Q: What does SOGGA give for neutral Ga on the As site (next to 4 Al) in Ga₃Al₃PAs₅ [#25] (24-site supercell, all Δμ = 0 relative to the elemental phases) (remark: doubtful: it includes the strain energy of another functional's geometry)?
A: The defect formation enthalpy ΔHf is 2.8 eV.

Task: estimate the LDA result for In on the Mn site in a sheet of HMnCl₃ (1/6 substitution) (remark: not the ground state; doubtful).
Answer: conduction band minimum below the vacuum level 5.4 eV